DFT results

## Σ11(113) grain boundary in Rh with P at interstitial site 1 and H at interstitial site 2
r2SCAN (our DFT code, on a learned potential's structure) results
RA: 0.7047 fΩ m²

## (11-24) ruthenium grain boundary containing an interstitial fluorine impurity in cavity 1
PET-MAD (a learned potential) results
E_seg per defect: -1.44 eV
E_GB: 0.982 J/m²
excess free volume: 0.516 angstrom

## O2 on Pt(111) with no preadsorbed species
BEEF-vdW (Quantum ESPRESSO, free layers: 2, k points: 12, layers: 4) results
ΔE‡(O2 dissociation): 0.00 eV
energy change on dissociative chemisorption of O2: -1.79 eV
work function of the surface without the incoming O2: 5.84 eV

## (11-22) grain boundary in Ru with interstitial S at site 1 and substitutional S at the loose site
PET-MAD (a learned potential) results
E_seg per defect: -0.759 eV
E_GB: -0.49 J/m²
excess free volume: 1.06 angstrom

## Ga-on-Si substitution with 7 Ti and 2 Si neighbours in the film of the a-Ti0.50Si0.50-on-Si contact (site 8, sample 23)
r2SCAN (VASP, relaxed) results
E_seg (bulk → site): -0.414 eV
shift in the Schottky barrier for electrons: 0.000835 eV
dopant-induced volume change: 1.59 Å^3

## oxygen adsorbed on a single atomic layer of iron on silver (111) subjected to -4.8% strain
the mean of r2SCAN and BEEF-vdW results
adsorption energy E_ads of O at 1/4 monolayer: -3.89 eV
differential O adsorption energy from 1/4 to 1/2 ML: -3.23 eV
differential adsorption energy of oxygen on going from 1/2 to 1 monolayer: -1.82 eV
adsorption-induced work-function shift ΔΦ at θ = 1/4 ML: 0.48 eV
perpendicular O vibrational frequency at 1/4 ML: 383 1/cm
energy of interchanging the first and second layers of the O-covered surface: 1.4 eV atom⁻¹

## oxygen on Cu(111) at +3% strain
the mean of r2SCAN and BEEF-vdW results
adsorption energy E_ads of O at 1/4 monolayer: -1.69 eV
differential O adsorption energy from 1/4 to 1/2 ML: -0.477 eV
differential adsorption energy of oxygen on going from 1/2 to 1 monolayer: 1.13 eV
adsorption-induced work-function shift ΔΦ at θ = 1/4 ML: 1 eV
perpendicular O vibrational frequency at 1/4 ML: 427 1/cm
energy of interchanging the first and second layers of the O-covered surface: 0.00 eV atom⁻¹

## substitutional Se on Si site 1, coordinated by 2 Ti and 4 Si, on the film side of the interface between Si and amorphous Ti0.50Si0.50 (wide sample 2)
a tunnelling model on HSE06 + SOC results
log₁₀(ρ_c in Ω·cm²): -9.24

## oxygen diffusion via Si⁰–Si²⁺–O in Si(001)/SiO2 interface model B (entry 30, d(Si–Si) = 2.37 Å, ∠Si–O–Si = 143°)
PET-MAD (a learned potential) results
ΔE of the hop: 5.59 eV
energy barrier for the hop: 5.88 eV

## Si0.5Ge0.5/amorphous Ni0.50(Si,Ge)0.50 interface (sample 1) with Ga in place of Si at site 2 of layer 2 (neighboring atoms: 2 Ge and 2 Si)
a tunnelling model on HSE06 + SOC results
log₁₀(ρ_c in Ω·cm²): -9.17

## O2 with 1/4 ML coadsorbed O on a single-layer Ru film on Pt(111)
the mean of r2SCAN and BEEF-vdW results
ΔE‡(O2 dissociation): 0.00 eV
energy change on dissociative chemisorption of O2: -4.97 eV

## C-on-Ge substitution with 4 Ti and 1 Ge neighbours in the film of the a-Ti0.50Ge0.50-on-Ge contact (site 7, sample 2)
PET-MAD (a learned potential, unrelaxed) results
E_seg (bulk → site): -0.722 eV

## Se hopping along Si⁴⁺-N(for O)-Si⁴⁺ in amorphous SiO2, model B (across 1: Si-O-Si 114°)
HSE results
energy of formation relative to the atom in the silicon crystal: -0.805 eV
ΔE of the hop: -0.127 eV
energy barrier for the hop: 0.641 eV

## Σ17(410) Co GB with F_i (site 1) + F_i (site 3)
PET-OMATPES (a learned potential) results
E_seg per defect: -2.50 eV
E_GB: -1.72 J/m²
excess free volume: 1.03 angstrom

## phosphorus impurity occupying silicon site 1 in plane 4, surrounded by 4 Si, at an amorphous Ti0.33Si0.67 contact on silicon (sample 1)
r2SCAN (VASP, relaxed, force limit: 0.01) results
E_seg (bulk → site): -0.481 eV
shift in the Schottky barrier for electrons: -0.763 eV
dopant-induced volume change: -1.20 Å^3

## Ge jump along Si⁴⁺–O–Si⁴⁺ (a-SiO2, structure G, bridge 16, θ(Si–O–Si) = 127°)
PET-MAD (a learned potential) results
ΔE of the hop: 0.637 eV
energy barrier for the hop: 0.752 eV

## a-Ti0.50(Si,Ge)0.50/Si0.5Ge0.5 interface model 6 with P_Ge in plane 4 (site 3, first shell of 1 Ge and 3 Si)
PET-MAD (a learned potential, unrelaxed) results
E_seg (bulk → site): -0.128 eV

## Ge hopping along Si⁰-Si³⁺-CH2(for O) at a Si(110)/SiO2 interface, model D (entry 6: Si-Si 2.37 Å, Si-O-Si 125°)
PET-MAD (a learned potential) results
ΔE of the hop: 0.353 eV
energy barrier for the hop: 0.767 eV

## COF2 elimination from H(H3C)2Si–OCF3
OrbMol (a learned potential, on PBE0 structures) results
reaction barrier: 1.435 eV
reaction energy: 0.014 eV

## (20-21) ruthenium grain boundary containing an interstitial oxygen impurity in cavity 2
PET-MAD (a learned potential) results
E_seg per defect: -0.965 eV
excess free volume: 0.336 angstrom

## N diffusion hop along the C–O–Si⁴⁺ path with C on one Si⁴⁺ site in a-SiO2 (model A, across 1, ∠Si–O–Si = 119°)
r2SCAN (VASP, relaxed) results
energy of formation relative to the atom in the silicon crystal: 1.53 eV
ΔE of the hop: 0.809 eV
energy barrier for the hop: 2.36 eV

## Ga for Si in plane 1 (site 1, with 3 Ge and 1 Si as neighbours) at a contact of amorphous Ti0.50(Si,Ge)0.50 on Si0.5Ge0.5, wide sample 10
HSE06 + SOC results
E_seg (bulk → site): -0.58 eV
shift in the Schottky barrier for electrons: 0.0984 eV

## Σ17(530) grain boundary in Cu with S at both interstitial site 1 and the loose substitutional site
PET-MAD (a learned potential) results
E_seg per defect: -0.576 eV
excess free volume: 1.06 angstrom

## In_Si point defect in layer 2 of Si0.5Ge0.5/a-Ni0.50(Si,Ge)0.50 interface sample 4 (site 4, coordination environment: 1 Ni, 2 Ge, 2 Si)
HSE06 + SOC results
E_seg (bulk → site): -1.01 eV
shift in the Schottky barrier for electrons: 0.054 eV

## oxygen adlayer on an Al(111) slab strained by -3%
PET-MAD (a learned potential) results
adsorption energy E_ads of O at 1/4 monolayer: -5.38 eV
differential O adsorption energy from 1/4 to 1/2 ML: -5.48 eV
differential adsorption energy of oxygen on going from 1/2 to 1 monolayer: -5.75 eV
perpendicular O vibrational frequency at 1/4 ML: 427 1/cm

## oxygen adsorbed on -4.5%-strained Al(111) with a subsurface Rh layer
PET-MAD (a learned potential) results
adsorption energy E_ads of O at 1/4 monolayer: -5.14 eV
differential O adsorption energy from 1/4 to 1/2 ML: -5.59 eV
differential adsorption energy of oxygen on going from 1/2 to 1 monolayer: -6.03 eV
perpendicular O vibrational frequency at 1/4 ML: 476 1/cm

## Sn_Si at the a-Ni0.50Si0.50/Si contact (sample 4, plane 1, site 1, neighbours: 1 Ni, 3 Si)
PET-MAD (a learned potential, unrelaxed) results
E_seg (bulk → site): -0.0665 eV

## H3Si-OSiH3 bond activation by insertion of Al(SH)
OrbMol (a learned potential, on PBE0 structures) results
E(separated reactants) − E(complex): 21.11 kJ mol⁻¹
E(TS) − E(separated reactants) for insertion: 48.42 kJ mol⁻¹
E(products) − E(reactants): -137.74 kJ mol⁻¹

## oxygen adsorbed on a single atomic layer of rhenium on tungsten (110) subjected to +1% strain
r2SCAN (VASP) results
adsorption energy E_ads of O at 1/4 monolayer: -3.59 eV
adsorption-induced work-function shift ΔΦ at θ = 1/4 ML: 0.29 eV
perpendicular O vibrational frequency at 1/4 ML: 505 1/cm

## ClH2Si-AsH2 bond activation by insertion of N(NH2)
MP2 (PySCF) results
E(separated reactants) − E(complex): 27.81 kJ mol⁻¹
E(TS) − E(separated reactants) for insertion: -38.54 kJ mol⁻¹
E(products) − E(reactants): -235.91 kJ mol⁻¹

## O adlayer on a monolayer Nb film on the Mo(110) substrate
BEEF-vdW (Quantum ESPRESSO) results
adsorption energy E_ads of O at 1/4 monolayer: -4.70 eV
differential O adsorption energy from 1/4 to 1/2 ML: -4.22 eV
differential adsorption energy of oxygen on going from 1/2 to 1 monolayer: -3.54 eV
adsorption-induced work-function shift ΔΦ at θ = 1/4 ML: 0.11 eV
perpendicular O vibrational frequency at 1/4 ML: 497 1/cm

## C-doped Cu Σ3(112) grain boundary (interstitial sites 1 and 2 both occupied)
LDA (Quantum ESPRESSO, on a learned potential's structure) results
E_seg per defect: -0.303 eV
E_GB: 0.0943 J/m²